DFT results

DFT-r2SCAN gives PrZnSbO (P4/nmm) an elastic constant (C11) of 156 GPa, an elastic constant (C12) of 32.1 GPa, an elastic constant (C13) of 40.6 GPa, an elastic constant (C33) of 90.9 GPa, an elastic constant (C44) of 14.8 GPa and an elastic constant (C66) of 32.2 GPa.
DFT-r2SCAN predicts that Ba2SrWO6 (C2/m) has an elastic constant (C44) of 27.2 GPa, an elastic constant (C55) of 60.1 GPa, an elastic constant (C66) of 23.2 GPa, an elastic constant (C15) of 11.7 GPa, an elastic constant (C25) of -15.9 GPa and an elastic constant (C35) of -15.2 GPa.
DFT-r2SCAN predicts that Ag<sub>2</sub>C<sub>2</sub>O<sub>5</sub> (P1) has an elastic constant (C45) of 3.2 GPa, an elastic constant (C46) of 0.9 GPa and an elastic constant (C56) of 1.5 GPa.
DFT-r2SCAN predicts that Y<sub>2</sub>Ru<sub>3</sub>Ir (P6<sub>3</sub>/mmc) has an elastic constant (C11) of 281 GPa, an elastic constant (C12) of 177 GPa, an elastic constant (C13) of 126 GPa, an elastic constant (C33) of 279 GPa and an elastic constant (C44) of 53.1 GPa.